Calculated properties

formula  space group  method  energy of mixing from ZrWCoSi2 and ZrVCoSi2 in the I-4m2 structure [meV/atom]  Poisson's ratio (Hill average)  longitudinal speed of sound in a polycrystal [km/s]  transverse speed of sound in a polycrystal [km/s]  elastic Debye temperature [K]
Zr2VWCo2Si4  C222  PBEsol  2.235  0.364  5.889  2.722  373.2